First-principles data

Cd4ZnO5 (Cmc2_1, #36), F_{O} defect; a hydrogen-like model (on r2SCAN+rVV10's band mass) (remark: a hydrogen-like estimate); dopant donor ionisation energy from the conduction-band edge: 0.01 eV; depth of the deepest CTL from the closest band edge: 0.01 eV
CuCd2GaS4 (P2), In on Cd's site; a hydrogen-like model (on r2SCAN's band mass) (remark: a hydrogen-like estimate); dopant donor ionisation energy from the conduction-band edge: 0.02 eV; depth of the deepest CTL from the closest band edge: 0.02 eV
SrTaO2N (P2_12_12_1, #19), F_{O} defect; a hydrogen-like model (on r2SCAN's band mass) (remark: a hydrogen-like estimate); dopant donor ionisation energy from the conduction-band edge: 0.00 eV; depth of the deepest CTL from the closest band edge: 0.00 eV
NdTiO2N (P2_12_12_1, #19), F_{O} defect; a hydrogen-like model (on r2SCAN's band mass) (remark: a hydrogen-like estimate; 4f levels left out); dopant donor ionisation energy from the conduction-band edge: 0.00 eV; depth of the deepest CTL from the closest band edge: 0.00 eV
Zn5In2Sn5N12 (Cm, #8), O_{N} defect; a hydrogen-like model (on r2SCAN+rVV10's band mass) (remark: a hydrogen-like estimate); dopant donor ionisation energy from the conduction-band edge: 0.01 eV; depth of the deepest CTL from the closest band edge: 0.01 eV
K2PbO2 (P-1, #2), F_{O} defect; r2SCAN, against HSE06's band edges; dopant donor ionisation energy from the conduction-band edge: 1.23 eV; depth of the deepest CTL from the closest band edge: 1.23 eV
Cs3KAu4 (P4/mmm, #123), Ca_{K} defect; a hydrogen-like model (on r2SCAN+rVV10's band mass) (remark: a hydrogen-like estimate); dopant donor ionisation energy from the conduction-band edge: 0.05 eV; depth of the deepest CTL from the closest band edge: 0.05 eV
MgCd2Te3 (Imm2, #44), In_{Cd} defect; r2SCAN, against HSE06's band edges; dopant donor ionisation energy from the conduction-band edge: 0.40 eV; depth of the deepest CTL from the closest band edge: 0.40 eV